Simulation summary

When an unsupported (001) nanosheet comprising 4 cationic layers of orthorhombic Pca21-HfO2 (c-axis polarization, 26 Å² cell, 2 H2O added to each surface, 1 H⁺ relocated from the positively poled to the negatively poled surface) is calculated with r2SCAN+rVV10 (remark: not checked against measurements), the in-plane surface stress τ in the direction of the 5.01 Å cell vector (positive in tension) is -0.06 N/m, the surface stress in the in-plane direction orthogonal to the 5.01 Å edge of the surface cell (positive values tensile) is -1.46 N/m and the shear surface stress along the 5.01 Å cell edge (absolute value) is 0.43 N/m.